vacuum-separated Hf$_{0.5}$Zr$_{0.5}$O$_{2}$ (112) slab containing 8 cation planes and constructed from the tetragonal structure (space group P42/nmc), indexed on a 3.6 × 3.6 × 5.2 Å cell, Hf and Zr in alternate planes, with 1 × (O replaced by 2 Cl) on each face per 37 Å² cell
functional: one-shot HSE06 on r2SCAN+rVV10 orbitals and geometries
remark: not checked against measurements; it may have no barrier to the lower form; only metastable
surface energy γ (mean of both faces, relative to the crystal and free HCl and H2O at 0 K): 0.42 J m-2
total energy referenced to the monoclinic (P21/c) bulk crystal and isolated HCl and H$_{2}$O at T = 0 K: 245.9 meV per cation